formula & symmetry & theory & result & measured \\
\hline
Sr$_{2}$AmSbO$_{6}$ & #14 & r2SCAN meta-GGA & electron mass (along b) 5.1 m_e; electron mass (at 17° from a) 16 m_e; electron mass (at 17° from the normal to the ab plane) 21 m_e & - \\
C$_{9}$H$_{7}$FO & #2 & r2SCAN+rVV10 & electron mass (along [110]) 1.4 m_e; electron mass (at 20° from [1−10]) 25 m_e & - \\
neodymium sulfide Nd$_{10}$S$_{19}$ & #86 & r2SCAN meta-GGA & electron mass (in the ab plane) 0.34 m_e; electron mass (along c) 0.65 m_e & - \\
potassium copper arsenide K$_{3}$Cu$_{3}$As$_{2}$ & #166 & r2SCAN meta-GGA & electron mass (in the ab plane) 0.35 m_e; electron mass (along c) 0.82 m_e & - \\
C$_{6}$H$_{6}$N$_{4}$O$_{4}$ & #2 & r2SCAN+rVV10 & electron mass (at 10° from the normal to the ab plane) 2.5 m_e; electron mass (at 17° from the normal to the bc plane) 11 m_e; electron mass (at 15° from b) 16 m_e & - \\
cesium gadolinium zinc selenide CsGdZnSe$_{3}$ & #63 & r2SCAN+rVV10 & electron mass (along a) 2.5 m_e; electron mass (along c) 5.2 m_e; electron mass (along b) 11 m_e & - \\
Li$_{10}$N$_{3}$I & #187 & r2SCAN meta-GGA & electron mass (in the ab plane) 0.46 m_e; electron mass (along c) 0.37 m_e & - \\
K2OsO4 & C2/m & r2SCAN meta-GGA & electron mass (along a) 12 m_e; electron mass (along b) 29 m_e & - \\
lithium hafnium sulfide Li$_{4}$HfS$_{4}$ & #12 & r2SCAN meta-GGA & electron mass (along b) 0.24 m_e; electron mass (along a) 2.1 m_e & - \\
MgZrS3 & P21/m & r2SCAN meta-GGA & electron mass (along b) 0.32 m_e; electron mass (at 12° from [10−1]) 2.6 m_e; electron mass (at 7° from [101]) 4.1 m_e & - \\
radium iron chloride RaFeCl$_{4}$ & #98 & r2SCAN+U+rVV10 & electron mass (in the ab plane) 42 m_e & - \\
calcium hafnium oxide Ca$_{4}$Hf$_{4}$O$_{11}$ & #6 & r2SCAN meta-GGA & electron mass (at 44° from the normal to the ab plane) 0.40 m_e; electron mass (along b) 1.5 m_e; electron mass (at 44° from a) 2.8 m_e & - \\
Mg$_{2}$MnSbO$_{6}$ & #11 & r2SCAN+U & electron mass (along b) 0.79 m_e; electron mass (along c) 3.8 m_e & - \\
KPmIn2I6 & R3 & r2SCAN+rVV10 & electron mass (in the ab plane) 3.5 m_e; electron mass (along c) 1.9 m_e & - \\
rubidium cobalt rhodium selenide Rb$_{3}$CoRh$_{2}$Se$_{6}$ & #12 & r2SCAN meta-GGA & electron mass (along a) 0.34 m_e; electron mass (along b) 0.34 m_e; electron mass (normal to the ab plane) 0.70 m_e & - \\
PSe$_{3}$Cl & #4 & r2SCAN+rVV10 & electron mass (along [101]) 0.45 m_e; electron mass (along b) 1.1 m_e; electron mass (along [10−1]) 2.3 m_e & - \\
barium calcium tin telluride Ba$_{2}$CaSnTe$_{4}$ & #10 & r2SCAN+rVV10 & electron mass (along b) 0.39 m_e; electron mass (at 8° from [101]) 0.40 m_e; electron mass (at 8° from [10−1]) 0.50 m_e & - \\
K2RuBr4Cl2 & C2/m & r2SCAN+rVV10 & electron mass (at 7° from the normal to the bc plane) 4.9 m_e; electron mass (at 7° from c) 14 m_e; electron mass (along b) 16 m_e & - \\
potassium nickel vanadium selenide K$_{2}$NiVSe$_{4}$ & #70 & r2SCAN+rVV10 & electron mass (along a) 3.6 m_e; electron mass (along b) 14 m_e & - \\
rubidium neptunium selenide Rb$_{3}$NpSe$_{4}$ & #13 & r2SCAN+rVV10 & electron mass (at 2° from c) 1.8 m_e; electron mass (along b) 24 m_e; electron mass (at 2° from the normal to the bc plane) 35 m_e & - \\
Rb$_{3}$AsCl$_{6}$ & #14 & r2SCAN+rVV10 & electron mass (along b) 1.2 m_e; electron mass (along a) 2.0 m_e; electron mass (normal to the ab plane) 6.4 m_e & - \\
Ag2Ta2(P2O7)3 & P63/m & r2SCAN meta-GGA & electron mass (in the ab plane) 1.8 m_e; electron mass (along c) 2.9 m_e & - \\
lithium tantalum iridium antimonide LiTa$_{3}$Ir$_{4}$Sb$_{4}$ & #121 & r2SCAN meta-GGA & electron mass (in the ab plane) 0.66 m_e; electron mass (along c) 0.33 m_e & - \\
MnSb2N4H8S4 & C2/c & r2SCAN+rVV10 & electron mass (along c) 0.20 m_e; electron mass (along b) 1.1 m_e & - \\
Li$_{2}$MgN$_{2}$H$_{2}$ & #60 & r2SCAN meta-GGA & electron mass (along c) 0.37 m_e; electron mass (along a) 0.41 m_e; electron mass (along b) 0.47 m_e & - \\
platinum pyrophosphate & #14 & r2SCAN meta-GGA & electron mass (along c) 0.52 m_e; electron mass (along b) 0.75 m_e & - \\
antimony triselenide & #167 & r2SCAN+rVV10 & electron mass (in the ab plane) 0.16 m_e; electron mass (along c) 0.23 m_e & Sb2Se3 (Pnma): electron mass 2.2 m_e \\
C$_{8}$H$_{14}$Cl$_{2}$N$_{10}$ & #2 & r2SCAN+rVV10 & electron mass (at 10° from c) 1.1 m_e; electron mass (at 9° from the normal to the bc plane) 6.1 m_e; electron mass (at 8° from b) 8.9 m_e & - \\
VCrAl intermetallic & #12 & r2SCAN meta-GGA & electron mass (along b) 1.3 m_e; electron mass (at 4° from [10−1]) 3.4 m_e; electron mass (at 21° from the normal to the ab plane) 4.9 m_e & - \\
copper tungsten telluride Cu$_{2}$WTe$_{4}$ & #111 & r2SCAN+rVV10 & electron mass (in the ab plane) 1.3 m_e; electron mass (along c) 0.70 m_e & - \\
Cu$_{4}$MnSi$_{2}$S$_{7}$ & #5 & r2SCAN meta-GGA & electron mass (at 4° from c) 3.4 m_e; electron mass (at 4° from the normal to the bc plane) 15 m_e; electron mass (along b) 20 m_e & - \\
rubidium chromium oxide RbCr$_{5}$O$_{8}$ & #12 & r2SCAN+U & electron mass (along b) 4.3 m_e; electron mass (at 7° from c) 9.2 m_e; electron mass (at 7° from the normal to the bc plane) 20 m_e & - \\